Formula	Space group	Functional	Magnetic moment per atom [μ_B/atom]
NiCo$_{2}$Fe$_{3}$	P2/m	DFT-PBEsol	2.0